Simulation summary

According to r²SCAN, RbK2BN2 (No. 139) has an effective hole mass parallel to the ab plane of 8.7 mₑ and a m*_h,∥c of 1.5 mₑ.